Calculated properties

The (100) surface of LaMnRuSi2 in I-4m2 (4.1 Å film) was studied in DFT-PBEsol, where its average DOS within approximately ±0.2 eV of the Fermi level equals 0.919 states/eV per atom, its spin polarization near the Fermi level equals -16.04 % and its maximum site-projected spin moment equals 3.260 μB.